A substitutional iron impurity at the cobalt site in CoMn3Si4 [R3, no. 146] (1 out of 4) was studied in GGA-PBEsol, where its density of states within about 0.4 eV of the Fermi level equals 0.829 states/eV per atom, its spin polarisation near the Fermi level equals -8.92 %, its net spin moment of the cell equals 6.969 μB and its largest spin moment on one atom equals 0.644 μB.

A substitutional arsenic impurity at the sulfur site (site 2 of 2) in In3ScS6 [R3, no. 146] (1 out of 18) was studied in vdW-DF-cx, where its calculated gap between filled and empty levels equals 0.040 eV.

HfNi2Si2 [P4/nmm] was studied in GGA-PBEsol, where its elastic constant C33 equals 234.9 GPa, its elastic constant C44 equals 94.43 GPa, its Poisson's ratio (Hill average) equals 0.334, its longitudinal speed of sound in a polycrystal equals 5.705 km/s, its transverse speed of sound in a polycrystal equals 2.846 km/s and its elastic Debye temperature equals 402.3 K.

Within BEEF-vdW, BiPd4As3(010) surface [Imm2, no. 44] (12.0 Å thin film) is found to have a density of states within about 0.2 eV of the Fermi level of 0.548 states/eV per atom.